K9Te (space group P4/nmm) | r²SCAN | formation energy -0.32 eV/atom
La$_2$W$_2$C$_3$ (space group C2/m) | r²SCAN | formation energy -0.24 eV/atom
CeYAs (space group I4/mmm) | r²SCAN | formation energy -1.19 eV/atom
ScVW2B6 (space group Amm2) | r²SCAN | formation energy -0.67 eV/atom
Ba$_2$Ag$_3$O$_4$Br$_2$ (space group I4/mmm) | r²SCAN | formation energy -1.33 eV/atom
SrV$_2$B$_6$ (space group Immm) | r²SCAN | formation energy -0.57 eV/atom
ScInTe$_3$ (space group Fddd) | r2SCAN+rVV10 | formation energy -0.85 eV/atom
CuMn$_2$O$_4$ (space group Imma) | r2SCAN+U | formation energy -1.65 eV/atom
CaCu$_3$Co$_4$O$_{12}$ (space group Immm) | r²SCAN | formation energy -1.23 eV/atom
Cs2Co2O5 (space group I213) | r2SCAN+U | formation energy -1.20 eV/atom
TlAuS2 (space group P4/mbm) | HSE | formation energy -0.18 eV/atom
Li$_5$V$_4$O$_9$ (space group Cm) | r2SCAN+U | formation energy -2.46 eV/atom
MgZrCl$_6$ (space group P$\bar{3}$1m) | GGA-PBE | formation energy -1.81 eV/atom
LiFe$_4$RuO$_8$ (space group C2/m) | r2SCAN+U | formation energy -1.66 eV/atom
Tl2HgTe4 (space group I-42d), no spin | r2SCAN+rVV10 | formation energy -0.16 eV/atom
LiMnVF$_6$ (space group P4$_2$nm) | r²SCAN | formation energy -3.14 eV/atom
CrNp2VO6 (space group P21/c) | r²SCAN | formation energy -3.08 eV/atom
Rb$_2$S$_2$ (space group P$\bar{6}$2m) | r2SCAN+rVV10 | formation energy -1.10 eV/atom
Mn4NCl5 (space group I-4) | r2SCAN+U+rVV10 | formation energy -1.18 eV/atom
L12 VAl$_3$ | r²SCAN | formation energy -0.20 eV/atom [lab value: VAl3 (I4/mmm): formation enthalpy = -109 kJ/mol (298 K)]
Cs2UOCl4 (space group P4/mmm) | r²SCAN | formation energy -2.55 eV/atom
Tl2SnSb2Te6 (space group P-3) | r2SCAN+rVV10 | formation energy -0.17 eV/atom
CHN2Se2 (space group P21/m) | r2SCAN+D4 | formation energy 0.34 eV/atom
CsVF$_6$ (space group R$\bar{3}$) | r2SCAN+U | formation energy -3.01 eV/atom